Task: estimate the r²SCAN result for a (100) slab of Mg2B24C (P-4n2) (outermost layer 2 B, subsurface 2 B and B, from the bulk band edges).
Answer: ionization potential 5.77 eV

Q: What does r²SCAN give for the (001) surface of PbO2 (Pnma) (ending in half a plane of O over Pb, half a plane of O, 2 O, Pb, Pb, 2 O and 2 O)?
A: The outer atoms move out from slab middle (O) is -0.13 Å.